{"compound": "low-density non-crystalline InGaZnO4 (mass density 4.75 g/cm³)", "system": "Zn atom (bonded to 4 O; 3.86 Å from the defect) at interstitial H (charge -1; as H on metal; nearest metals Zn at 1.6 Å, Zn at 1.7 Å, Ga at 3.7 Å, In at 3.8 Å and Zn at 3.9 Å)", "method": "HSE06 on r2SCAN geometries", "remark": "such values missed their lab check; a learned potential made the glass; usually not the lowest form at this charge; includes a lasting rearrangement of the glass", "quadrupole coupling C_Q of ⁶⁷Zn [MHz]": -22.2}